Relaxed structures from a DFT study of these cases:
- GaCl3 adsorbed on a full inhibitor layer of (dimethylamino)trimethylsilane (bound by SiMe3(NMe2) + H* → SiC3H9* + C2H7N; 2.5 per nm²) on amorphous HfO2 with 6.7 OH per nm²
- the reaction GaCl3 → GaCl2* + Cl* at a full inhibitor layer of (dimethylamino)trimethylsilane (bound by SiMe3(NMe2) + H* → SiC3H9* + C2H7N; 2.5 per nm²) on amorphous HfO2 with 6.7 OH per nm²
- the reaction O-H* + GaCl3 → O-GaCl2* + HCl at a full inhibitor layer of (dimethylamino)trimethylsilane (bound by SiMe3(NMe2) + H* → SiC3H9* + C2H7N; 2.5 per nm²) on amorphous HfO2 with 6.7 OH per nm²
- the reaction O-[C3H9Si]* + GaCl3 → O-GaCl2* + [C3H9Si]Cl at a full inhibitor layer of (dimethylamino)trimethylsilane (bound by SiMe3(NMe2) + H* → SiC3H9* + C2H7N; 2.5 per nm²) on amorphous HfO2 with 6.7 OH per nm²
- GaCl3 adsorbed on a full inhibitor layer of (dimethylamino)trimethylsilane (bound by SiMe3(NMe2) + H* → SiC3H9* + C2H7N; 2.5 per nm²), less one molecule per cell, on amorphous HfO2 with 6.7 OH per nm²
- the reaction GaCl3 → GaCl2* + Cl* at a full inhibitor layer of (dimethylamino)trimethylsilane (bound by SiMe3(NMe2) + H* → SiC3H9* + C2H7N; 2.5 per nm²), less one molecule per cell, on amorphous HfO2 with 6.7 OH per nm²
- the reaction O-H* + GaCl3 → O-GaCl2* + HCl at a full inhibitor layer of (dimethylamino)trimethylsilane (bound by SiMe3(NMe2) + H* → SiC3H9* + C2H7N; 2.5 per nm²), less one molecule per cell, on amorphous HfO2 with 6.7 OH per nm²
- the reaction O-[C3H9Si]* + GaCl3 → O-GaCl2* + [C3H9Si]Cl at a full inhibitor layer of (dimethylamino)trimethylsilane (bound by SiMe3(NMe2) + H* → SiC3H9* + C2H7N; 2.5 per nm²), less one molecule per cell, on amorphous HfO2 with 6.7 OH per nm²

They can include metastable forms and reference structures, such as a clean host or a free molecule. Learned potentials proposed many of the starting structures, and made any amorphous part.

A slab (C9Cl3GaH38Hf28O63Si3), relaxed in r2SCAN+rVV10 with the first 49 atoms held:
145
Lattice="11.0452 0 0 -0.3012 10.8186 0 0 0 32.5" pbc="T T F"
H 3.936 6.808 6
O 4.147 7.473 6.655
H 0.503 1.544 7.021
H 2.618 3.776 7.005
O 1.034 0.885 7.479
O 1.971 3.436 7.627
H 6.892 8.544 7.691
O 1.544 9.102 7.869
O 9.528 8.735 8.066
Hf 3.057 7.979 8.209
H 4.377 10.627 8.22
O 2.018 6.307 8.3
O 4.565 9.685 8.312
O 6.901 8.257 8.61
Hf -0.088 9.996 8.559
O 10.165 4.413 8.75
Hf 2.333 1.742 8.914
O 4.261 1.958 8.916
Hf 1.026 4.792 8.981
H 6.879 6.044 8.958
O 9.872 0.572 9.287
O 6.962 5.309 9.578
O 7.571 2.533 9.751
Hf 8.725 8.243 9.782
O 1.72 0.124 9.932
Hf 5.617 9.168 10.042
O 1.548 3.061 10.13
Hf 8.717 4.309 10.109
O 3.958 7.954 10.117
Hf 5.618 2.347 10.356
O 9.403 6.454 10.389
O 10.53 9.066 10.431
O 5.564 0.263 10.567
Hf 8.797 1.012 10.78
O 7.66 9.826 10.836
O 0.983 5.385 10.872
O 5.046 4.194 10.951
O 6.887 7.56 10.973
O 9.74 2.813 11.216
Hf 6.206 5.764 11.69
O 1.466 8.172 11.661
Hf 0.733 10.249 11.7
Hf -0.152 6.857 11.828
Hf 0.517 3.438 11.92
O 7.726 4.499 11.956
O 4.279 2.079 12.061
O 6.846 1.814 12.203
Hf 3.387 7.977 12.179
O 5.192 9.052 12.168
O 9.97 0.186 12.253
O 1.001 1.49 12.343
O 4.172 6.13 12.342
O 10.3 5.047 12.621
O 2.789 10.203 12.578
Hf 5.18 0.309 12.654
Hf 4.037 3.954 12.807
O 9.396 8.114 12.833
Hf 7.379 8.676 12.765
O 2.072 4.02 13.144
O 6.769 6.866 13.455
O 6.737 10.451 13.501
Hf 7.449 3.175 13.566
O 5.787 4.361 13.61
O 0.441 9.906 13.728
O 0.386 6.879 13.926
Hf 10.778 1.072 13.977
O -0.039 3.152 14.194
O 3.019 8.108 14.245
O 8.854 1.799 14.294
O 4.518 0.016 14.571
Hf 10.263 5.126 14.621
O 8.244 4.81 14.705
Hf 2.259 10.097 14.748
O 3.864 2.771 14.769
Hf 10.161 8.606 14.774
O 6.472 1.885 14.889
H 5.561 5.211 14.917
O 7.87 8.685 14.957
O 1.546 1.221 15.061
Hf 1.891 3.333 15.1
Hf 7.879 0.233 15.153
O 3.234 5.208 15.158
O 9.575 10.529 15.342
Hf 7.514 6.609 15.351
Hf 1.912 6.82 15.367
O 9.535 6.825 15.654
O 0.841 5.04 15.773
O 5.705 5.644 15.824
Hf 4.84 1.499 15.934
O 0.997 8.649 15.859
H 5.558 8.371 16.409
O 3.368 0.053 16.69
O 6.611 0.288 16.819
Hf 4.145 4.89 16.954
O 2.637 3.333 17.148
Cl 9.593 3.679 17.137
H 2.682 0.23 17.342
H 0.495 1.218 17.26
O 5.272 3.089 17.291
O 2.813 6.552 17.252
H 4.319 9.004 17.448
O 7.527 6.257 17.521
C 5.341 8.616 17.456
H 8.642 8.877 17.457
H 6.052 3.157 17.861
H 6.642 6.071 17.89
H 5.353 7.704 18.041
H 2.757 7.057 18.068
Si 6.451 9.983 18.051
C 8.261 9.557 18.219
H 8.874 10.464 18.202
C 0.768 1.367 18.306
Ga 8.721 5.189 18.489
Si 2.019 2.738 18.598
H 1.131 0.406 18.688
O 4.863 5.545 18.712
H 0.69 4.768 18.757
H 10.895 1.593 18.853
H 3.825 1.13 19.102
H 8.442 9.069 19.179
C 1.278 4.188 19.465
Cl 9.999 6.589 19.491
C 3.413 2.013 19.592
H 3.525 8.294 19.634
C 5.905 10.681 19.687
H 6.523 0.902 19.803
H 4.233 2.71 19.762
Cl 7.548 3.855 19.769
H 4.829 10.633 19.845
H 2.047 4.85 19.863
H 6.791 7.626 19.897
H 2.369 7.021 20.097
Si 4.756 6.184 20.234
H 0.627 3.902 20.295
C 3.357 7.443 20.302
H 6.377 10.108 20.488
H 3.032 1.692 20.567
C 6.335 7.063 20.712
H 7.083 6.36 21.08
H 3.306 7.854 21.315
H 3.462 4.398 21.445
H 5.206 4.111 21.512
C 4.434 4.883 21.532
H 6.122 7.769 21.52
H 4.475 5.361 22.515

A slab (C9Cl3GaH38Hf28O63Si3), relaxed in r2SCAN+rVV10 with the first 49 atoms held:
145
Lattice="11.0452 0 0 -0.3012 10.8186 0 0 0 32.5" pbc="T T F"
H 3.936 6.808 6
O 4.147 7.473 6.655
H 0.503 1.544 7.021
H 2.618 3.776 7.005
O 1.034 0.885 7.479
O 1.971 3.436 7.627
H 6.892 8.544 7.691
O 1.544 9.102 7.869
O 9.528 8.735 8.066
Hf 3.057 7.979 8.209
H 4.377 10.627 8.22
O 2.018 6.307 8.3
O 4.565 9.685 8.312
O 6.901 8.257 8.61
Hf -0.088 9.996 8.559
O 10.165 4.413 8.75
Hf 2.333 1.742 8.914
O 4.261 1.958 8.916
Hf 1.026 4.792 8.981
H 6.879 6.044 8.958
O 9.872 0.572 9.287
O 6.962 5.309 9.578
O 7.571 2.533 9.751
Hf 8.725 8.243 9.782
O 1.72 0.124 9.932
Hf 5.617 9.168 10.042
O 1.548 3.061 10.13
Hf 8.717 4.309 10.109
O 3.958 7.954 10.117
Hf 5.618 2.347 10.356
O 9.403 6.454 10.389
O 10.53 9.066 10.431
O 5.564 0.263 10.567
Hf 8.797 1.012 10.78
O 7.66 9.826 10.836
O 0.983 5.385 10.872
O 5.046 4.194 10.951
O 6.887 7.56 10.973
O 9.74 2.813 11.216
Hf 6.206 5.764 11.69
O 1.466 8.172 11.661
Hf 0.733 10.249 11.7
Hf -0.152 6.857 11.828
Hf 0.517 3.438 11.92
O 7.726 4.499 11.956
O 4.279 2.079 12.061
O 6.846 1.814 12.203
Hf 3.387 7.977 12.179
O 5.192 9.052 12.168
O 9.964 0.191 12.26
O 0.997 1.493 12.349
O 4.174 6.13 12.345
O 10.302 5.046 12.618
O 2.785 10.198 12.574
Hf 5.19 0.313 12.651
Hf 4.034 3.951 12.809
O 9.398 8.116 12.839
Hf 7.381 8.678 12.759
O 2.066 4.037 13.156
O 6.762 6.874 13.451
O 6.741 10.453 13.49
Hf 7.449 3.17 13.571
O 5.783 4.359 13.623
O 0.437 9.909 13.728
O 0.395 6.869 13.93
Hf 10.775 1.073 13.99
O -0.043 3.152 14.206
O 3.013 8.097 14.246
O 8.846 1.79 14.327
O 4.521 0.01 14.557
Hf 10.265 5.124 14.617
O 3.845 2.759 14.727
O 8.245 4.815 14.682
Hf 2.262 10.086 14.738
Hf 10.167 8.611 14.782
O 6.451 1.878 14.874
H 5.597 5.181 14.943
O 7.858 8.694 14.965
O 1.546 1.224 15.067
Hf 1.893 3.333 15.107
Hf 7.869 0.203 15.161
O 3.249 5.212 15.2
Hf 7.518 6.623 15.337
Hf 1.911 6.816 15.386
O 9.573 10.522 15.355
O 9.53 6.824 15.63
O 0.837 5.032 15.792
Hf 4.814 1.502 15.908
O 5.746 5.626 15.851
O 1 8.653 15.853
O 3.381 0.025 16.661
O 6.614 0.301 16.816
Hf 4.174 4.927 16.988
O 2.682 3.319 17.163
Cl 9.424 3.865 17.221
H 2.713 0.197 17.331
O 5.293 3.106 17.266
O 2.854 6.596 17.267
H 10.956 1.77 17.384
H 6.221 3.214 17.509
O 7.558 6.503 17.539
H 0.964 0.418 17.726
H 8.28 8.882 17.784
H 6.717 6.24 17.97
C 0.639 1.391 18.1
H 2.746 7.09 18.084
H 9.069 10.436 18.084
Ga 9.007 5.686 18.424
H 5.362 8.501 18.429
C 8.261 9.775 18.411
H 4.279 9.878 18.372
Si 6.61 10.629 18.389
Si 1.957 2.649 18.531
Cl 10.601 7.115 18.646
O 4.991 5.649 18.687
H 0.885 4.839 18.847
C 5.198 9.506 18.828
H 0.095 1.208 19.034
H 3.735 0.948 19.097
H 7.811 1.981 19.161
H 8.511 9.45 19.425
C 7.017 1.305 19.492
H 6.09 1.876 19.543
C 1.189 4.026 19.507
C 3.27 1.819 19.562
H 4.065 2.522 19.808
H 3.201 8.042 19.86
H 5.051 9.425 19.903
H 0.299 3.69 20.045
H 2.289 6.538 20.1
H 6.806 7.636 20.114
H 1.881 4.435 20.244
Cl 8.36 4.793 20.285
Si 4.779 6.131 20.261
C 3.174 7.097 20.41
H 7.267 0.997 20.512
H 2.824 1.485 20.504
C 6.178 7.209 20.897
H 5.535 3.985 21.239
H 3.767 4.08 21.317
C 4.688 4.657 21.403
H 3.018 7.362 21.461
H 5.765 8.039 21.477
H 6.828 6.635 21.555
H 4.752 5.012 22.436

A slab (C9H38Hf28O63Si3), relaxed in r2SCAN+rVV10 with the first 49 atoms held:
141
Lattice="11.0452 0 0 -0.3012 10.8186 0 0 0 30" pbc="T T F"
H 3.936 6.808 6
O 4.147 7.473 6.655
H 0.503 1.544 7.021
H 2.618 3.776 7.005
O 1.034 0.885 7.479
O 1.971 3.436 7.627
H 6.892 8.544 7.691
O 1.544 9.102 7.87
O 9.528 8.735 8.066
Hf 3.057 7.979 8.209
H 4.377 10.627 8.22
O 2.018 6.307 8.3
O 4.565 9.685 8.312
O 6.901 8.257 8.61
Hf -0.088 9.996 8.559
O 10.165 4.413 8.75
Hf 2.333 1.742 8.914
O 4.261 1.958 8.916
Hf 1.026 4.792 8.981
H 6.879 6.044 8.958
O 9.872 0.572 9.287
O 6.962 5.309 9.578
O 7.571 2.533 9.751
Hf 8.725 8.243 9.782
O 1.72 0.124 9.932
Hf 5.617 9.168 10.042
O 1.548 3.061 10.13
Hf 8.717 4.309 10.109
O 3.958 7.954 10.117
Hf 5.618 2.347 10.356
O 9.403 6.454 10.389
O 10.53 9.066 10.431
O 5.564 0.263 10.567
Hf 8.797 1.012 10.78
O 7.66 9.826 10.836
O 0.983 5.385 10.872
O 5.046 4.194 10.951
O 6.887 7.56 10.973
O 9.74 2.813 11.216
Hf 6.206 5.764 11.69
O 1.466 8.172 11.661
Hf 0.733 10.249 11.7
Hf -0.152 6.857 11.828
Hf 0.517 3.438 11.92
O 7.726 4.499 11.956
O 4.279 2.079 12.061
O 6.846 1.814 12.203
Hf 3.387 7.977 12.179
O 5.192 9.052 12.168
O 9.966 0.184 12.262
O 0.998 1.492 12.349
O 4.172 6.122 12.346
Hf 5.179 0.306 12.645
O 10.282 5.044 12.591
O 2.785 10.195 12.572
Hf 4.039 3.956 12.809
O 9.4 8.105 12.805
Hf 7.375 8.682 12.759
O 2.07 4.01 13.15
O 6.739 6.883 13.476
O 6.717 10.459 13.487
Hf 7.48 3.15 13.581
O 5.803 4.317 13.599
O 0.44 9.91 13.731
O 0.386 6.877 13.914
Hf 10.779 1.069 13.989
O -0.064 3.16 14.196
O 2.994 8.102 14.244
O 8.851 1.748 14.314
O 4.504 0.004 14.557
Hf 10.233 5.157 14.575
O 3.856 2.794 14.844
O 8.287 4.7 14.843
Hf 10.137 8.611 14.754
Hf 2.25 10.08 14.756
O 6.473 1.875 14.911
O 7.915 8.751 14.885
H 5.729 4.904 14.952
O 1.548 1.234 15.075
Hf 1.861 3.344 15.104
O 3.199 5.224 15.149
Hf 7.889 0.157 15.159
Hf 7.458 6.658 15.397
Hf 1.893 6.822 15.375
O 9.605 10.531 15.385
O 9.494 6.839 15.612
O 0.748 5.037 15.815
Hf 4.842 1.456 15.923
O 5.828 5.343 15.874
O 0.983 8.642 15.868
O 3.387 0 16.688
O 6.672 0.259 16.851
Hf 4.16 4.857 16.924
H 10.404 2.96 17.179
O 2.517 3.449 17.167
O 2.91 6.604 17.216
O 6.917 7.369 17.163
H 0.13 1.364 17.278
H 2.753 0.165 17.392
O 5.093 2.951 17.425
H 6.341 6.855 17.741
C -0.058 2.293 17.823
H 5.936 3.055 17.876
H 2.943 7.13 18.017
H 8.352 8.901 18.002
H 9.211 10.461 18.018
Si 1.515 3.086 18.446
Si 6.773 10.744 18.434
C 8.418 9.875 18.49
H 5.244 8.845 18.582
H 10.359 2.05 18.686
H 0.535 5.325 18.703
O 4.879 5.511 18.668
H 7.814 2.289 18.788
C 5.392 9.75 19.177
H 4.458 10.319 19.172
H 2.201 0.831 19.294
C 7.24 1.551 19.359
C 1.109 4.658 19.351
H 8.709 9.71 19.532
C 2.394 1.871 19.571
H 3.474 2.034 19.556
H 6.266 1.977 19.608
H 2.017 5.186 19.65
H 7.006 7.464 19.937
H 7.598 5.815 20.097
H 3.704 7.907 20.197
H 5.606 9.461 20.208
H 7.772 1.399 20.302
H 0.524 4.459 20.253
Si 5.13 5.844 20.251
C 6.854 6.524 20.471
H 2.052 1.979 20.604
C 3.853 7.069 20.88
H 5.762 3.577 21.064
H 4.008 3.793 21.102
H 2.884 6.595 21.056
C 4.964 4.291 21.279
H 7.066 6.698 21.531
H 4.178 7.495 21.834
H 5.021 4.532 22.344

A slab (C9H38Hf28O63Si3), relaxed in r2SCAN+rVV10 with the first 49 atoms held:
141
Lattice="11.0452 0 0 -0.3012 10.8186 0 0 0 30" pbc="T T F"
H 3.936 6.808 6
O 4.147 7.473 6.655
H 0.503 1.544 7.021
H 2.618 3.776 7.005
O 1.034 0.885 7.479
O 1.971 3.436 7.627
H 6.892 8.544 7.691
O 1.544 9.102 7.87
O 9.528 8.735 8.066
Hf 3.057 7.979 8.209
H 4.377 10.627 8.22
O 2.018 6.307 8.3
O 4.565 9.685 8.312
O 6.901 8.257 8.61
Hf -0.088 9.996 8.559
O 10.165 4.413 8.75
Hf 2.333 1.742 8.914
O 4.261 1.958 8.916
Hf 1.026 4.792 8.981
H 6.879 6.044 8.958
O 9.872 0.572 9.287
O 6.962 5.309 9.578
O 7.571 2.533 9.751
Hf 8.725 8.243 9.782
O 1.72 0.124 9.932
Hf 5.617 9.168 10.042
O 1.548 3.061 10.13
Hf 8.717 4.309 10.109
O 3.958 7.954 10.117
Hf 5.618 2.347 10.356
O 9.403 6.454 10.389
O 10.53 9.066 10.431
O 5.564 0.263 10.567
Hf 8.797 1.012 10.78
O 7.66 9.826 10.836
O 0.983 5.385 10.872
O 5.046 4.194 10.951
O 6.887 7.56 10.973
O 9.74 2.813 11.216
Hf 6.206 5.764 11.69
O 1.466 8.172 11.661
Hf 0.733 10.249 11.7
Hf -0.152 6.857 11.828
Hf 0.517 3.438 11.92
O 7.726 4.499 11.956
O 4.279 2.079 12.061
O 6.846 1.814 12.203
Hf 3.387 7.977 12.179
O 5.192 9.052 12.168
O 9.967 0.188 12.263
O 4.173 6.124 12.348
O 0.999 1.495 12.354
Hf 5.182 0.307 12.646
O 10.28 5.044 12.592
O 2.782 10.197 12.573
Hf 4.036 3.953 12.81
O 9.4 8.108 12.808
Hf 7.372 8.673 12.762
O 2.064 4.028 13.149
O 6.748 6.876 13.474
O 6.725 10.457 13.48
Hf 7.47 3.157 13.581
O 5.797 4.322 13.611
O 0.438 9.913 13.73
O 0.392 6.874 13.911
Hf 10.777 1.072 13.992
O -0.061 3.163 14.201
O 2.994 8.1 14.242
O 8.848 1.757 14.318
Hf 10.241 5.156 14.576
O 4.21 10.803 14.56
Hf 10.143 8.613 14.748
O 3.839 2.768 14.787
Hf 2.249 10.08 14.753
O 6.465 1.865 14.9
O 8.292 4.702 14.851
O 7.902 8.741 14.904
H 5.672 4.977 14.974
O 1.542 1.231 15.08
Hf 1.866 3.351 15.103
Hf 7.881 0.165 15.152
O 3.189 5.206 15.177
Hf 7.477 6.638 15.409
Hf 1.903 6.818 15.373
O 9.596 10.528 15.383
O 9.507 6.841 15.613
O 0.747 5.038 15.827
Hf 4.821 1.468 15.903
O 5.789 5.421 15.883
O 0.977 8.642 15.863
O 3.369 0.021 16.688
O 6.651 0.242 16.841
Hf 4.156 4.89 16.983
H 10.433 2.961 17.177
O 2.546 3.438 17.162
O 2.956 6.678 17.196
H 2.699 0.232 17.344
H 0.134 1.358 17.319
O 7.069 7.159 17.281
O 5.153 2.984 17.355
H 6.026 3.09 17.746
H 8.644 9.278 17.668
C -0.036 2.305 17.837
H 7.689 7.655 17.818
H 2.959 7.193 18.006
H 5.37 8.519 18.42
Si 6.651 10.624 18.416
Si 1.54 3.106 18.45
C 8.383 9.911 18.52
H 9.131 10.707 18.548
H 0.578 5.357 18.649
H 10.378 2.102 18.709
H 4.348 9.909 18.841
O 4.586 5.32 18.858
C 5.332 9.454 18.986
H 7.617 2.105 19.116
H 2.31 0.87 19.277
C 1.111 4.688 19.328
H 8.503 9.318 19.432
C 6.934 1.335 19.493
H 5.935 1.767 19.573
C 2.425 1.913 19.587
H 3.493 2.137 19.626
H 2.005 5.203 19.68
H 6.85 7.225 19.976
H 5.449 9.225 20.048
H 7.403 5.56 20.073
H 0.47 4.492 20.193
Si 4.956 5.687 20.405
H 3.624 7.808 20.367
H 7.263 1.085 20.506
C 6.72 6.288 20.518
H 2.034 1.979 20.606
C 3.774 6.985 21.069
H 5.444 3.366 21.179
H 2.797 6.556 21.3
H 3.751 3.786 21.461
C 4.773 4.171 21.486
H 7.018 6.442 21.559
H 4.163 7.42 21.994
H 5.006 4.416 22.526

A slab (C9H38Hf28O63Si3), relaxed in r2SCAN+rVV10 with the first 49 atoms held:
141
Lattice="11.0452 0 0 -0.3012 10.8186 0 0 0 30" pbc="T T F"
H 3.936 6.808 6
O 4.147 7.473 6.655
H 0.503 1.544 7.021
H 2.618 3.776 7.005
O 1.034 0.885 7.479
O 1.971 3.436 7.627
H 6.892 8.544 7.691
O 1.544 9.102 7.87
O 9.528 8.735 8.066
Hf 3.057 7.979 8.209
H 4.377 10.627 8.22
O 2.018 6.307 8.3
O 4.565 9.685 8.312
O 6.901 8.257 8.61
Hf -0.088 9.996 8.559
O 10.165 4.413 8.75
Hf 2.333 1.742 8.914
O 4.261 1.958 8.916
Hf 1.026 4.792 8.981
H 6.879 6.044 8.958
O 9.872 0.572 9.287
O 6.962 5.309 9.578
O 7.571 2.533 9.751
Hf 8.725 8.243 9.782
O 1.72 0.124 9.932
Hf 5.617 9.168 10.042
O 1.548 3.061 10.13
Hf 8.717 4.309 10.109
O 3.958 7.954 10.117
Hf 5.618 2.347 10.356
O 9.403 6.454 10.389
O 10.53 9.066 10.431
O 5.564 0.263 10.567
Hf 8.797 1.012 10.78
O 7.66 9.826 10.836
O 0.983 5.385 10.872
O 5.046 4.194 10.951
O 6.887 7.56 10.973
O 9.74 2.813 11.216
Hf 6.206 5.764 11.69
O 1.466 8.172 11.661
Hf 0.733 10.249 11.7
Hf -0.152 6.857 11.828
Hf 0.517 3.438 11.92
O 7.726 4.499 11.956
O 4.279 2.079 12.061
O 6.846 1.814 12.203
Hf 3.387 7.977 12.179
O 5.192 9.052 12.168
O 9.961 0.182 12.264
O 0.993 1.492 12.349
O 4.172 6.122 12.346
Hf 5.174 0.304 12.643
O 10.288 5.045 12.597
O 2.785 10.195 12.567
Hf 4.037 3.957 12.81
O 9.404 8.103 12.799
Hf 7.379 8.695 12.753
O 2.068 4.003 13.154
O 6.738 6.892 13.469
O 6.707 10.463 13.494
Hf 7.49 3.145 13.582
O 5.809 4.311 13.587
O 0.44 9.914 13.733
O 0.383 6.883 13.921
Hf 10.778 1.069 13.994
O -0.066 3.161 14.206
O 2.995 8.108 14.244
O 8.85 1.739 14.311
O 4.497 0.022 14.556
Hf 10.236 5.16 14.582
O 8.294 4.695 14.829
Hf 10.137 8.611 14.752
Hf 2.248 10.083 14.759
O 6.484 1.886 14.94
O 3.863 2.802 14.853
H 5.763 4.863 14.928
O 7.934 8.763 14.86
O 1.545 1.241 15.081
Hf 1.862 3.344 15.11
O 3.215 5.235 15.132
Hf 7.89 0.149 15.169
Hf 7.443 6.663 15.374
Hf 1.899 6.828 15.381
O 9.611 10.533 15.398
O 9.48 6.842 15.624
O 0.761 5.044 15.816
Hf 4.845 1.455 15.932
O 5.86 5.3 15.854
O 0.988 8.646 15.87
O 3.376 0.001 16.684
O 6.653 0.215 16.848
Hf 4.18 4.862 16.895
O 6.754 7.484 17.028
O 2.54 3.454 17.168
O 2.922 6.594 17.215
H -0.009 1.631 17.267
H 2.741 0.151 17.39
H 10.373 3.28 17.407
O 5.107 2.958 17.45
H 6.118 7.01 17.581
H 6.008 3.047 17.779
C 10.953 2.508 17.919
H 8.329 8.773 17.938
H 3.034 7.131 18.002
H 7.636 4.148 18.099
H 9.13 10.357 18.098
Si 6.688 10.584 18.424
Si 1.582 3.115 18.489
O 5.008 5.673 18.546
C 8.336 9.713 18.489
H 8.238 5.711 18.605
H 5.082 8.699 18.603
H 10.379 2.199 18.799
H 0.912 5.443 18.925
H 4.322 10.256 18.945
H 7.949 1.985 18.978
C 7.723 4.813 18.963
C 5.223 9.658 19.101
H 1.991 0.764 19.246
H 3.476 1.73 19.323
C 7.212 1.32 19.437
C 2.397 1.752 19.488
C 1.406 4.663 19.507
H 8.59 9.495 19.532
H 6.287 1.878 19.581
H 8.377 4.325 19.692
Si 6.092 5.348 19.735
H 2.379 5.045 19.831
H 6.943 7.641 20.135
H 5.329 9.485 20.174
H 4.858 3.264 20.347
H 7.588 1.063 20.432
H 0.81 4.473 20.404
H 2.233 1.9 20.559
C 6.479 6.865 20.747
C 5.341 4.08 20.887
H 5.584 7.284 21.213
H 4.573 4.562 21.5
H 7.18 6.606 21.546
H 6.079 3.645 21.566

A slab (C9Cl2GaH37Hf28O63Si3), relaxed in r2SCAN+rVV10 with the first 49 atoms held:
143
Lattice="11.0452 0 0 -0.3012 10.8186 0 0 0 32.5" pbc="T T F"
H 3.936 6.808 6
O 4.147 7.473 6.655
H 0.503 1.544 7.021
H 2.618 3.776 7.005
O 1.034 0.885 7.479
O 1.971 3.436 7.627
H 6.892 8.544 7.691
O 1.544 9.102 7.869
O 9.528 8.735 8.066
Hf 3.057 7.979 8.209
H 4.377 10.627 8.22
O 2.018 6.307 8.3
O 4.565 9.685 8.312
O 6.901 8.257 8.61
Hf -0.088 9.996 8.559
O 10.165 4.413 8.75
Hf 2.333 1.742 8.914
O 4.261 1.958 8.916
Hf 1.026 4.792 8.981
H 6.879 6.044 8.958
O 9.872 0.572 9.287
O 6.962 5.309 9.578
O 7.571 2.533 9.751
Hf 8.725 8.243 9.782
O 1.72 0.124 9.932
Hf 5.617 9.168 10.042
O 1.548 3.061 10.13
Hf 8.717 4.309 10.109
O 3.958 7.954 10.117
Hf 5.618 2.347 10.356
O 9.403 6.454 10.389
O 10.53 9.066 10.431
O 5.564 0.263 10.567
Hf 8.797 1.012 10.78
O 7.66 9.826 10.836
O 0.983 5.385 10.872
O 5.046 4.194 10.951
O 6.887 7.56 10.973
O 9.74 2.813 11.216
Hf 6.206 5.764 11.69
O 1.466 8.172 11.661
Hf 0.733 10.249 11.7
Hf -0.152 6.857 11.828
Hf 0.517 3.438 11.92
O 7.726 4.499 11.956
O 4.279 2.079 12.061
O 6.846 1.814 12.203
Hf 3.387 7.977 12.179
O 5.192 9.052 12.168
O 9.977 0.171 12.26
O 1.004 1.485 12.354
O 4.158 6.129 12.358
Hf 5.204 0.326 12.639
O 10.28 5.042 12.598
O 2.783 10.211 12.572
Hf 4.037 3.941 12.834
O 9.391 8.109 12.787
Hf 7.361 8.689 12.753
O 2.054 4.037 13.165
O 6.732 6.889 13.473
O 6.72 10.465 13.494
Hf 7.466 3.16 13.595
O 5.798 4.327 13.62
O 0.462 9.86 13.764
O 0.371 6.889 13.908
Hf 10.77 1.05 13.993
O -0.07 3.129 14.186
O 2.992 8.139 14.237
O 8.841 1.736 14.321
O 4.518 0.048 14.532
Hf 10.216 5.133 14.579
O 3.816 2.717 14.742
Hf 10.089 8.587 14.726
Hf 2.311 10.121 14.723
O 6.465 1.888 14.909
O 8.267 4.676 14.87
O 7.92 8.752 14.858
O 1.539 1.206 15.077
Hf 1.873 3.289 15.107
H 5.651 4.953 15.069
O 3.288 5.18 15.125
Hf 7.88 0.158 15.178
Hf 1.985 6.678 15.224
Hf 7.428 6.665 15.397
O 9.6 10.511 15.372
O 9.465 6.822 15.565
O 0.774 4.991 15.751
Hf 4.842 1.498 15.939
O 5.77 5.44 15.944
O 0.983 8.542 16.015
O 3.134 10.805 16.638
O 6.647 0.309 16.856
Hf 4.073 5.029 17.057
O 6.893 7.516 17.094
O 2.584 3.491 17.169
O 2.63 6.701 17.18
O 5.137 3.127 17.297
H 0.66 1.031 17.506
H 6.063 3.299 17.506
H 2.674 10.656 17.478
H 10.729 2.509 17.573
H 6.359 7.058 17.751
Ga 1.317 7.917 17.787
H 8.434 9.043 17.895
H 9.288 10.605 17.885
C 0.41 1.897 18.122
Si 7.163 0.046 18.434
C 8.513 10.018 18.382
Si 1.907 2.901 18.593
Cl 10.559 7.036 18.574
H 8.023 2.376 18.668
H 5.311 8.99 18.737
O 4.815 5.629 18.771
H 3.664 1.133 18.901
H 10.955 1.534 19.024
C 7.363 1.72 19.247
Cl 1.918 9.474 19.166
H 0.547 4.839 19.345
C 5.592 9.861 19.333
H 6.402 2.219 19.381
H 8.861 9.835 19.404
C 3.203 1.918 19.496
H 4.685 10.428 19.545
C 1.438 4.319 19.692
H 7.2 7.481 19.713
H 4 2.589 19.82
H 2.241 5.059 19.758
H 7.718 5.811 19.882
H 7.812 1.609 20.237
Si 5.287 5.955 20.322
C 7.05 6.572 20.297
H 5.987 9.509 20.289
H 2.777 1.446 20.385
H 3.945 8.054 20.488
H 1.251 3.955 20.707
H 5.885 3.613 20.988
C 4.112 7.171 21.102
H 3.138 6.707 21.283
H 7.388 6.776 21.317
C 5.248 4.411 21.374
H 4.236 4.02 21.493
H 4.497 7.504 22.07
H 5.615 4.662 22.374
